DFT results

| Compound | Symmetry | Method | net magnetic moment μ [μ_B/atom] |
|---|---|---|---|
| RhPdBi₆ | No. 59 | DFT-r2SCAN | 0.00 |
| Hf4Te9 | R-3m | r²SCAN+rVV10 | 0.00 |
| Cs₂TiO₃ | No. 63 | DFT-HSE06 | 0.00 |
| SrRu₂O₆ | No. 162 | DFT-r2SCAN | 0.00 |
| Ba₂MgH₂Se₂ | No. 139 | DFT-HSE06 | 0.00 |
| Rb₅AgP₂ | No. 194 | r²SCAN+rVV10 | 0.00 |
| AuWSbO₆ | No. 5 | r²SCAN+U | 0.00 |
| Y₃Sc₇O₁₄ | No. 8 | DFT-PBEsol | 0.00 |